{"formula": "B3 BeSe", "case": "-0.5% biaxial strain in the (001) plane", "xc": "DFT (LDA)", "volume per atom [Å³ per atom]": 16.3}